| crystal | space group | case | functional | result |
|---|---|---|---|---|
| chalcopyrite MgSnSb₂ | - | - | DFT (r2SCAN) | net magnetic moment μ 0.00 Bohr magnetons per atom |
| BaZrTe₃ | #62 | - | r²SCAN+rVV10 | average sound velocity vm 2.07 km s⁻¹; longitudinal sound velocity along the fastest direction 3.60 km s⁻¹; minimum sound velocity over all directions 1.39 km s⁻¹; longitudinal acoustic impedance of the polycrystalline aggregate 20.1 MRayl; amorphous limit of the lattice thermal conductivity at 300 K from the Cahill model 0.37 W m⁻¹ K⁻¹ |
| Hf₂IrAl₈ | #123 | - | DFT (r2SCAN) | shear modulus 75 GPa; E 186 GPa |
| LiNO₂·H₂O | #14 | - | DD-r²SCANH | DD-r²SCANH direct–fundamental gap difference Eg,dir − Eg 0.03 eV |
| Ag₂HgSiSe₄ | #31 | - | r²SCAN+rVV10 | density ρ 6.24 g/cc; ΔE vs. competing phases 18 meV atom⁻¹; crystal binding energy relative to isolated atoms 3.14 eV/atom |
| Nb₂MoO₈ | #1 | Nb-site Mn | the study of a defect (r²SCAN, along one configuration coordinate) | full width at half height of the defect luminescence band at 300 K 0.61 eV; Huang-Rhys factor of the defect 15.4 |
| Ho₂SnI₂ | #166 | - | r²SCAN+rVV10 | formation enthalpy -1.29 eV/atom |
| Fe₃NiSi | #198 | - | DFT (r2SCAN) | mean energy for a set of vacant lattice sites 1.62 eV |
| TaV3Te8 | P-6m2 | - | r²SCAN+rVV10 | lowest E_f (antisite pair) -0.23 eV |
| Ta5GeSi2 | I4/mcm | - | DFT (r2SCAN) | volume per atom 16.0 Å^3/atom |
| NaCuTe | #194 | (0001) slab | DFT (r2SCAN) | surface energy γ 0.39 J/m2 |
| Bi₄O₄Se₃ | #38 | Bi-site In | r²SCAN, against HSE06's band edges | acceptor ionisation energy (EA − EV) 1.08 eV; deepest defect level measured from the nearest band edge 0.15 eV; defect-related photoluminescence (PL) peak energy 0.15 eV; classical carrier capture barrier ΔEb 0.01 eV |
| Ta₃W₅ | #229 | S interstitial defect | DFT (r2SCAN) | E_bind (single S interstitial) -2.77 eV; partial atomic volume of a single added S atom 19.5 Å3; change in total magnetization of the cell upon insertion of one S atom 0.00 μ_B |
| Be₇ZnSn₈Sb₁₆ | #82 | - | DFT (r2SCAN) | formation enthalpy -0.04 eV/atom |
| MgZn₂S₃ | #36 | bands: hse06, direction: fastest, kelvin: 300, field: 100, length: 50 | ensemble Monte Carlo (on r²SCAN's valleys corrected by HSE06) | peak electron drift velocity 1.82 10⁷ cm/s; field required for 90% of maximum electron velocity 75 kV/cm; field Ep at the maximum of the electron velocity-field characteristic 97 kV/cm; (v_peak − vd(2E_peak))/v_peak for electrons 39 %; electron drift velocity under an applied field of 100 kV/cm 1.82 10⁷ cm/s; average carrier energy for electrons under a 100 kV/cm applied field 0.355 eV |
| LiAgMgI₄ | #82 | (001) slab | DFT (r2SCAN) | valence band maximum below the vacuum level 6.57 eV |
| Ir₇Pt | #225 | isolated Cu impurity | DFT (r2SCAN) | solution energy of Cu relative to its pure element 0.08 eV; enthalpy of solution of Cu at saturation 0.74 eV; ΔV_rel(Cu) -2.0 Å3; ΔH_sol(saturation) − ΔH_sol(elemental reference) 0.66 eV |
| MnCo₅Ga₂ | #123 | - | DFT (r2SCAN) | shear modulus 90 GPa; E 233 GPa |
| copper germanate | #14 | - | r²SCAN, with faces that a learned potential relaxed and DFT didn't | E_form of a 5 nm particle from MLFF-relaxed slabs not re-relaxed in DFT -1.239 eV/atom |
| In₂SeS₂ | #169 | - | hybrid DFT (HSE06) | calculated smallest direct band-gap energy Eg,dir 2.49 eV; calculated band gap in the presence of spin-orbit coupling 2.45 eV; density ρ 4.37 g/cc; ΔE vs. competing phases 10 meV atom⁻¹ |
| bismuth orthoborate | #14 | - | an optimally tuned hybrid with spin-orbit coupling | calculated band gap 4.67 eV |
| cubic cadmium peroxide | - | - | hybrid DFT (HSE06) | calculated smallest direct band-gap energy Eg,dir 3.19 eV |
| ZnZrN2 | I41/amd | - | hybrid DFT (HSE06) | calculated band gap 1.73 eV |
| Ni8Rh15VO32 | Cm | - | r²SCAN+U | density ρ 6.97 g/cc; ΔE vs. competing phases 59 meV atom⁻¹ |